CeTi4Ru5 [P4/m]; DFT-r2SCAN; enthalpy of formation: -0.62 eV/atom
BaFeAlO4 [C2]; r2SCAN+U; enthalpy of formation: -2.77 eV/atom
TmLuAu2 [Fm-3m]; DFT-PBE (remark: 4f levels left out); calculated band gap: 0.00 eV
platinum dibromide (PtBr2) [C2/m]; rev-vdW-DF2; calculated lowest direct bandgap: 1.04 eV
Cs2La2Ti3O10 [I4/mmm]; DFT-r2SCAN; volume: 14.6 Å³/atom
Gd2AsCl2 [P-3m1]; r2SCAN+rVV10; largest site-resolved magnetic moment: 7.04 μ_B; saturation magnetic polarisation Js: 0.00 T; spin polarization ratio at the Fermi energy (absolute value): 0.0 %; energy by which FM order is favored over the best competing order: -11 meV per magnetic atom
Pd2ZrS4 [I41/a]; DFT-r2SCAN; calculated band gap: 0.61 eV
CaBe2Al2P4 [P-3m1]; DFT-HSE06; calculated lowest direct bandgap: 1.91 eV
Rb3FeCl5 [Cmcm]; r2SCAN+rVV10; density: 3.29 g/cc; E_hull (compound itself excluded from the hull): 53 meV/atom; cohesive energy (E_coh): 3.44 eV/atom
Tl2MnO3 [Imma]; r2SCAN+U; density: 7.90 g/cc; E_hull (compound itself excluded from the hull): 64 meV/atom
Mn3Cr2S6 [C2/m]; r2SCAN+rVV10; calculated lowest direct bandgap: 0.67 eV
TiVC2 [I41/amd]; DFT-r2SCAN; enthalpy of formation: -0.76 eV/atom
iron(III) vanadate-II; r2SCAN+U; density: 3.96 g/cc; E_hull (compound itself excluded from the hull): 4 meV/atom [experiment: FeVO4 (P-1): density = 3.68 g/cm³]
Li2CoTe2 [Pmma]; DFT-r2SCAN; magnetic moment: 0.00 μB per atom
KLaAuSb [F-43m]; r2SCAN+rVV10; calculated band gap: 0.68 eV
alpha-osmium tetraphosphide; r2SCAN+rVV10; density: 6.76 g/cc; E_hull (compound itself excluded from the hull): 16 meV/atom; cohesive energy (E_coh): 5.01 eV/atom [experiment: density = 6.78 g/cm³ (r (CdP4 type), 298 K, X-ray density)]